Calculated properties

formula  symmetry  system  functional  remark  result
cubic K8Au7  Pm-3m  -  GGA-PBE  -  energy of formation -0.3 eV/atom
Na2Mn2SbAs  P4mm  -  r²SCAN  -  largest altermagnetic splitting 0.47 eV; mean altermagnetic splitting 0.101 eV; lead of the best altermagnetic order over the best other 1.2 meV per magnetic atom
hexagonal NaTl2  P6/mmm  -  r²SCAN  -  volume 28 Å³/atom
triclinic RbVMoCl6  P1  -  r2SCAN+U+rVV10  -  density 2.89 g/cm³; energy above competing phases 32 meV/atom
hexagonal Zr2VOs3  P63/mmc  -  GGA-PBE  -  net moment 0.0 μB/atom
RbNiO2  C2/m  -  r2SCAN+rVV10  -  bulk modulus 41 GPa
tetragonal OsBe3  I4/mmm  -  HSE  -  calculated band gap 0.5 eV
monoclinic Li4Sr3Si2N6  C2/m  -  r²SCAN  -  calculated band gap 2.4 eV
NaCrBr3  P-1  -  r2SCAN+rVV10  -  energy of formation -1.3 eV/atom
trigonal Rb2Se2O3  P-3m1  -  r²SCAN  -  density 3.76 g/cm³; energy above competing phases 150 meV/atom; cohesive energy 3.36 eV/atom
orthorhombic YPtSi2  Cmcm  -  r²SCAN  -  density 7.82 g/cm³; energy above competing phases 0 meV/atom; cohesive energy 5.83 eV/atom; states at Fermi level 0.30 per eV per atom
monoclinic NaCuMn2O6  Cm  -  r2SCAN+rVV10  the magnetic order is undecided  net moment 0.4 μB/atom
monoclinic aluminum orthoborate  P21/c  -  r²SCAN  -  density 3.06 g/cm³; energy above competing phases 78 meV/atom; cohesive energy 6.54 eV/atom
orthorhombic WRhB  Cmcm  NM calculation  r²SCAN  -  density 14.23 g/cm³; cohesive energy 6.80 eV/atom; states at Fermi level 0.561 per eV per atom
Ruddlesden–Popper LiLaTiO4  -  -  r²SCAN  -  bulk modulus 129 GPa
K2MnPdF6  P21/c  -  HSE  -  largest atomic moment 4.19 μB; magnetisation 0.23 T; lead of parallel spins over the best other order 40 meV per magnetic atom
tetragonal BaSr3S4  I4/mmm  -  HSE  -  calculated band gap 3.3 eV
monoclinic LiRhTe4  P21/c  -  r²SCAN  -  volume 25 Å³/atom
orthorhombic K4CdZnS4  I222  -  G₀W₀@r2SCAN  -  calculated excess of the least direct gap over the band gap by G0W0, before the exciton 0.00 eV
L10 manganese aluminum  -  -  GGA-PBE  -  net moment 1.2 μB/atom
triclinic NaH2BCO5  P-1  -  DD-r2SCANH  -  calculated band gap 10.6 eV
monoclinic CuNi7Mn2O10  C2/m  -  r2SCAN+U  -  largest atomic moment 4.09 μB; magnetisation 0.43 T; lead of parallel spins over the best other order -77 meV per magnetic atom
monoclinic AgHgBr3  Cc  -  r2SCAN+rVV10  -  density 6.11 g/cm³; energy above competing phases 44 meV/atom; cohesive energy 2.13 eV/atom
inverse perovskite La3InN  -  -  GGA-PBE  -  net moment 0.0 μB/atom